DFT results

Formula & Symmetry & Theory & Result \\
\hline
Fe3GaGe2 & P6/mmm & r2SCAN, quasi-harmonic to first order & mean linear thermal expansion coefficient at 300 K from r2SCAN 11.3 10⁻⁶/K; r²SCAN mean coefficient of linear thermal expansion (CLTE) between 300 and 1000 K 12.2 10⁻⁶/K; average Grüneisen parameter at 300 K (r2SCAN) 1.59; α_V B_T (300 K, r²SCAN) 4.18 MPa/K \\
La3Ga5SnO14(02-21) surface & P321 & r2SCAN meta-GGA & surface formation energy 1.26 J/m^2 \\